Calculated properties

At the r2SCAN+rVV10 level, the reaction Hf(NEtMe)4 → Hf(NEtMe)3* + NEtMe* (Hf(NEtMe)4 = tetrakis(ethylmethylamido)hafnium) on amorphous Al2O3 surface with 7.2 F atoms per nm² (lateral cell area: 2.22 nm²) (remark: one patch of a glass that a learned potential made; the slab has a lower form) shows a Bader charge of the reacting Al atom at the transition state of 2.55 e, a Bader charge of the reacting O atom at the transition state of -1.59 e, a Bader charge of the reacting Hf atom at the transition state of 2.53 e and a Bader charge of the reacting N atom at the transition state of -1.46 e.